Computed values

With HSE06, we obtain for YGaCl6 in Fm-3m a computed band-gap energy of 3.7 eV.
With evGW0@r2SCAN, we obtain for Ba4Sr3MgGe4 in Pm (on the lattice of Ba4Sr3MgSi4) a computed band-gap energy of 0.2 eV.
Calculations on Hf8Pt in I4/mmm with r2SCAN+rVV10 yield a computed band-gap energy of 0.0 eV.
With LDA, we obtain for Hf5Hg4Al in P4/mmm a computed band-gap energy of 0.0 eV.
With HSE06, we obtain for rock-salt ScSb a computed band-gap energy of 0.0 eV.
Calculations on MnCo4In3 in R-3m with PBEsol yield a computed band-gap energy of 0.0 eV.
With PBE0-1/3, we obtain for Pb5CdTe6 in P-3m1 (at 2 GPa) a computed band-gap energy of 1.7 eV.
Experiment gives unstrained MoC (NaCl type, Fm-3m) a band gap of 0 eV (a metal, no gap). With BEEF-vdW, we obtain for γ-MoC in P-6m2 (-1% uniaxial strain along [1-100]) a computed band-gap energy of 0.0 eV.